Computed values

C12H8N4S in C2/c, monoclinic by r2SCAN+rVV10 → hole mass (at 4° from a) 3.5 m_e, hole mass (along b) 5.5 m_e, hole mass (at 4° from the normal to the ab plane) 16 m_e
KScSn2Br8 in P2/m, monoclinic by r2SCAN+rVV10 → hole mass (at 12° from the normal to the ab plane) 0.61 m_e, hole mass (at 12° from a) 2.0 m_e, hole mass (along b) 5.0 m_e